DFT results

A B substitutional on Si in FeSi-type RuSi in P2_13 was studied in HSE, where its closest boron–ruthenium distance, charge state -1 equals 2.24 Å and its off-centre displacement of the B atom at charge -1 equals 0.15 Å.